Q: What does r²SCAN give for GaIrNbLi (space group F-43m, cubic)?
A: The mass density is 10.45 g/cm3, the energy above the convex hull of competing phases is -91 meV atom⁻¹ and the cohesive energy E<sub>c</sub> is 5.16 eV per atom.

Q: What does r²SCAN give for HfCrLiO<sub>4</sub> (space group Imma, orthorhombic)?
A: The mass density is 6.33 g/cm3, the energy above the convex hull of competing phases is 92 meV atom⁻¹ and the cohesive energy E<sub>c</sub> is 6.18 eV per atom.